{"formula": "wurtzite AlN", "sg": "P63mc", "case": "C on N's site next to a vacancy of Al, charge -1, spin 1/2, about Cs symmetry, nucleus: Al with 4 N at 1.80 to 1.91 Å, 3.79 Å from the atom with the most spin, mean of 2 alike", "xc": "DD-PBE0 on HSE06 geometries", "remark": "this charge is never the stable one", "aluminum-27 nuclear quadrupole coupling eQV_zz/h [MHz]": -8.19, "integrated spin magnetization in the atom's Voronoi volume [electrons]": -0.001}